Computed values

* the reaction HCOOH* → CHOH* + O* on Ir(111) precovered with 1.9 acac per nm², 1.61 nm² cell, acac: acetylacetonate: RPBE//rev-vdW-DF2 (remark: the clean surface's cell may differ in width) energy of the transition state less that on the clean surface, both relative to the gas 0.04 eV
* the reaction Rh(acac)(CO)2* → Rh(CH3C(O)CHC(CH2)O)(CO)2* + H* on Rh(211) precovered with 11.2 B per nm², 1.78 nm² cell, acac: acetylacetonate: optB88-vdW//rev-vdW-DF2 (remark: the same calculation in rev-vdW-DF2 missed its lab check on clean surfaces' barriers; it binds differently on the clean surface) energy of the transition state less that on the clean surface, both relative to the gas 0.69 eV
* reaction MoCpN(CO)* → MoCpN* + CO* on Mo(110) precovered with 10.7 O per nm², surface cell area 1.12 nm²: rev-vdW-DF2 (remark: this method missed its lab check on clean surfaces' barriers; the layer has a lower arrangement that the search missed; the barrier may be far too high, as the path may not begin at the reactant's lowest pose; the layer rearranges into a higher form than its reference, and a lower one may exist; the clean surface was searched harder than the layer; it binds differently on the clean surface) energy of the transition state less that on the clean surface, both relative to the gas 2.00 eV
* HCHO* → HCO* + H* on Ru(0001) precovered with 0.6 cymene nm⁻², 1.59 nm² cell, cymene: p-cymene: r2SCAN+rVV10//rev-vdW-DF2 (remark: the same calculation in rev-vdW-DF2 missed its lab check on clean surfaces' barriers; the clean surface's cell may differ in width) energy of the transition state less that on the clean surface, both relative to the gas -0.06 eV